First-principles data

r²SCAN run on layered hexagonal AlN alloyed with Ga and Gd (8.33% and 8.33% of the cation sublattice, respectively), flat layers imposed, stress-free, one quasi-random Al40Ga4Gd4N48 cell (remark: not checked against measurements) finished: relative energy with respect to the wurtzite phase = 273.7 meV per formula unit
DFT-LDA run on zinc blende ZnS doped with 41.7% Mg on the cation sites, stress-free, one quasi-random Zn28Mg20S48 cell (remark: not checked against measurements) finished: relative energy with respect to the wurtzite phase = 0.8 meV per formula unit
HSE06 on r2SCAN+rVV10 geometries run on sphalerite-structure AlN:(In,Gd) with 4.17 at.% In and 4.17 at.% Gd relative to all cations, stress-free, one quasi-random Al44In2Gd2N48 cell (remark: not checked against measurements) finished: relative energy with respect to the wurtzite phase = 52.6 meV per formula unit
r²SCAN run on layered hexagonal AlN alloyed with Ca and Ge (4.17% and 4.17% of the cation sublattice, respectively), flat layers imposed, stress-free, one quasi-random Al44Ca2Ge2N48 cell (remark: not checked against measurements) finished: relative energy with respect to the wurtzite phase = 252.4 meV per formula unit
DFT-LDA run on planar-constrained hexagonal h-Zn₀.₆₇Mg₀.₃₃O doped with In on 8.33% of cation sites and charge-balanced by 4.17% cation vacancies, stress-free, one quasi-random Zn26Mg16In4O48 cell (remark: not checked against measurements) finished: relative energy with respect to the wurtzite phase = -3.0 meV per formula unit
r²SCAN run on sphalerite-structure AlN:(In,La) with 8.33 at.% In and 8.33 at.% La relative to all cations, stress-free, one quasi-random Al40In4La4N48 cell (remark: not checked against measurements) finished: relative energy with respect to the wurtzite phase = 46.6 meV per formula unit
r²SCAN run on layered hexagonal GaN alloyed with Mg and Sn (12.5% and 12.5% of the cation sublattice, respectively), flat layers imposed, stress-free, one quasi-random Ga36Mg6Sn6N48 cell (remark: not checked against measurements) finished: relative energy with respect to the wurtzite phase = 374.8 meV per formula unit
HSE06 on r2SCAN+rVV10 geometries run on zb Zn₀.₆₇Mg₀.₃₃O with 4.17% anion substitution by S, stress-free, one quasi-random Zn32Mg16O46S2 cell (remark: not checked against measurements) finished: relative energy with respect to the wurtzite phase = 30.0 meV per formula unit
r²SCAN run on layered hexagonal GaN alloyed with Li and P (12.5% and 12.5% of the cation sublattice, respectively), flat layers imposed, stress-free, one quasi-random Ga36Li6P6N48 cell (remark: not checked against measurements) finished: relative energy with respect to the wurtzite phase = 361.4 meV per formula unit
r2SCAN+rVV10 run on zinc blende AlN with Be on 12.5% of the cation sites and Sn on 12.5% of the cation sites, stress-free, one quasi-random Al36Be6Sn6N48 cell (remark: not checked against measurements) finished: relative energy with respect to the wurtzite phase = 4.4 meV per formula unit
HSE06 on r2SCAN+rVV10 geometries run on sphalerite-structure GaN:(Ca,Ge) with 12.5 at.% Ca and 12.5 at.% Ge relative to all cations, stress-free, one quasi-random Ga36Ca6Ge6N48 cell (remark: not checked against measurements) finished: relative energy with respect to the wurtzite phase = 7.3 meV per formula unit
r2SCAN+rVV10 run on layered hexagonal (held flat) AlN with In on 8.33% of the cation sites and Lu on 8.33% of the cation sites, stress-free, one quasi-random Al40In4Lu4N48 cell (remark: not checked against measurements) finished: relative energy with respect to the wurtzite phase = 252.8 meV per formula unit